Calculated properties

- euclase (BeAlSiO4(OH)): r²SCAN rms vibrational amplitude of beryllium along a single axis at T = 298 K 0.070 Å, rms vibrational amplitude of aluminum along a single axis at T = 298 K 0.059 Å, rms vibrational amplitude of hydrogen along a single axis at T = 298 K 0.157 Å, rms vibrational amplitude of silicon along a single axis at T = 298 K 0.052 Å, rms vibrational amplitude of oxygen along a single axis at T = 298 K 0.068 Å
- Sr2MgBi2 (Cmc2_1): r2SCAN+rVV10 rms vibrational amplitude of strontium along a single axis at T = 298 K 0.134 Å, rms vibrational amplitude of magnesium along a single axis at T = 298 K 0.125 Å, rms vibrational amplitude of bismuth along a single axis at T = 298 K 0.120 Å
- GaAlO3 (Pna2_1): r²SCAN rms vibrational amplitude of gallium along a single axis at T = 298 K 0.063 Å, rms vibrational amplitude of aluminum along a single axis at T = 298 K 0.060 Å, rms vibrational amplitude of oxygen along a single axis at T = 298 K 0.069 Å
- BaGa4O7 (Pmn2_1): r²SCAN rms vibrational amplitude of barium along a single axis at T = 298 K 0.126 Å, rms vibrational amplitude of gallium along a single axis at T = 298 K 0.086 Å, rms vibrational amplitude of oxygen along a single axis at T = 298 K 0.110 Å
- BaS3 (P-42_1m): r2SCAN+rVV10 rms vibrational amplitude of barium along a single axis at T = 298 K 0.108 Å, rms vibrational amplitude of sulfur along a single axis at T = 298 K 0.108 Å
- MoBr3 (P63/mcm): r2SCAN+U+rVV10 rms vibrational amplitude of molybdenum along a single axis at T = 298 K 0.139 Å, rms vibrational amplitude of bromine along a single axis at T = 298 K 0.160 Å
- Sr2CaTeO6 (P21/c): r²SCAN rms vibrational amplitude of strontium along a single axis at T = 298 K 0.087 Å, rms vibrational amplitude of calcium along a single axis at T = 298 K 0.070 Å, rms vibrational amplitude of tellurium along a single axis at T = 298 K 0.055 Å, rms vibrational amplitude of oxygen along a single axis at T = 298 K 0.093 Å
- CoCN2 (P63/mmc): r²SCAN rms vibrational amplitude of cobalt along a single axis at T = 298 K 0.081 Å, rms vibrational amplitude of carbon along a single axis at T = 298 K 0.080 Å, rms vibrational amplitude of nitrogen along a single axis at T = 298 K 0.091 Å
- Y5Al3C4 (P4/mbm): r²SCAN rms vibrational amplitude of yttrium along a single axis at T = 298 K 0.068 Å, rms vibrational amplitude of aluminum along a single axis at T = 298 K 0.080 Å, rms vibrational amplitude of carbon along a single axis at T = 298 K 0.075 Å
- CaYAgTe3 (Pnma): r2SCAN+rVV10 rms vibrational amplitude of silver along a single axis at T = 298 K 0.135 Å, rms vibrational amplitude of calcium along a single axis at T = 298 K 0.126 Å, rms vibrational amplitude of yttrium along a single axis at T = 298 K 0.101 Å, rms vibrational amplitude of tellurium along a single axis at T = 298 K 0.105 Å
- BaY2NiO5 (Immm): r2SCAN+U rms vibrational amplitude of barium along a single axis at T = 298 K 0.092 Å, rms vibrational amplitude of yttrium along a single axis at T = 298 K 0.062 Å, rms vibrational amplitude of nickel along a single axis at T = 298 K 0.073 Å, rms vibrational amplitude of oxygen along a single axis at T = 298 K 0.088 Å
- Cs3OCl (Pnma): r2SCAN+rVV10 rms vibrational amplitude of cesium along a single axis at T = 298 K 0.166 Å, rms vibrational amplitude of oxygen along a single axis at T = 298 K 0.178 Å, rms vibrational amplitude of chlorine along a single axis at T = 298 K 0.177 Å
- L12 FePt3 (Pm-3m): r²SCAN rms vibrational amplitude of iron along a single axis at T = 298 K 0.073 Å, rms vibrational amplitude of platinum along a single axis at T = 298 K 0.064 Å
- CdZnO2 (P3m1): r²SCAN rms vibrational amplitude of cadmium along a single axis at T = 298 K 0.112 Å, rms vibrational amplitude of zinc along a single axis at T = 298 K 0.097 Å, rms vibrational amplitude of oxygen along a single axis at T = 298 K 0.102 Å
- Li2Sn(OH)6 (P2_1/c): r²SCAN rms vibrational amplitude of lithium along a single axis at T = 298 K 0.123 Å, rms vibrational amplitude of tin along a single axis at T = 298 K 0.083 Å, rms vibrational amplitude of oxygen along a single axis at T = 298 K 0.105 Å, rms vibrational amplitude of hydrogen along a single axis at T = 298 K 0.158 Å
- CoCrWO6 (P4_2nm): r2SCAN+U rms vibrational amplitude of cobalt along a single axis at T = 298 K 0.050 Å, rms vibrational amplitude of chromium along a single axis at T = 298 K 0.053 Å, rms vibrational amplitude of tungsten along a single axis at T = 298 K 0.049 Å, rms vibrational amplitude of oxygen along a single axis at T = 298 K 0.066 Å